Task: estimate the HISS result for a Si dangling bond (backed by two O and one Si) with As in place of the Si near the interface of SiO2 on Si0.75Ge0.25(110) strained to Si (depth in a-SiO₂ = 1.4 Å, relative to interface 1) (remark: one site in one model; shallow levels aren't counted).
Answer: stable charge across the gap of Si0.75Ge0.25 0.00 e